Simulation summary

| Crystal | Space group | Theory | Volume [Å³/atom] |
|---|---|---|---|
| LuAlO3 | No. 185 | r²SCAN | 11.2 |
| Cu6SbAs | I213 | r²SCAN | 14.6 |
| NiIrGe2 | No. 26 | r²SCAN | 14.5 |
| NbMo3B5 | Cmcm | revTPSS | 9.8 |
| HfSe2S | P21/m | r2SCAN+rVV10 | 22.3 |
| TaMo2B2 | No. 127 | LDA | 11.4 |
| CuTa2O6 | No. 14 | HSE06 | 11.4 |
| Ba5Ag6C32 | P2/m | r²SCAN | 15.6 |
| Ba3PbSn4O12 | P4mm | r²SCAN | 14.0 |
| BiMg16As7N24 | No. 6 | r2SCANh | 12.2 |
| Zr25Pd3Ge12 | P63/mcm | r²SCAN | 19.9 |
| Hg2CdSe2S | Cmc21 | HSE06+D3 | 26.9 |